First-principles data

Pd5Au4Al4 [I4/m] | r2SCAN | reflectance (450 nm): 52 % | reflectance (550 nm): 55 % | reflectance (633 nm): 62 % | reflectance (650 nm): 64 %
Ga<sub>2</sub>TaSbO<sub>8</sub> [Cmmm] | r2SCAN | hole mass (along a): 1.6 m_e | hole mass (along b): 1.8 m_e | hole mass (along c): 1.8 m_e
C<sub>7</sub>H<sub>12</sub>N<sub>2</sub>O<sub>2</sub> [P-1] | r2SCAN+rVV10 | bulk modulus: 17 GPa
La8MgAl2 [Immm] | r2SCAN | unscreened plasma energy of free electrons: 2.40 eV | least unscreened plasma energy over polarisations: 2.32 eV | lowest plasmon: 10.91 eV | plasmonic quality −ε1/ε2 at 633 nm: 0.49 | sunlight absorbed by an opaque piece: 33 % | daylight through a 10 nm film: 21 %
Ti<sub>5</sub>NbCo<sub>4</sub> [P4/mmm] | r2SCAN | mean Bader basin volume (Ti): 10.4 Å³ | mean Bader basin volume (Nb): 21.9 Å³ | mean Bader basin volume (Co): 17.0 Å³
SrMg6Al2 [P4/mmm] | r2SCAN | energy of formation: -0.08 eV per atom
Rb<sub>2</sub>U<sub>3</sub>PuO<sub>12</sub> [R-3m] | r2SCAN | energy of formation: -3.12 eV per atom
Rb<sub>2</sub>Be<sub>3</sub>Se<sub>4</sub> [Ibam] | r2SCAN | mean Bader basin volume (Rb): 26.4 Å³ | mean Bader basin volume (Be): 2.4 Å³ | mean Bader basin volume (Se): 36.8 Å³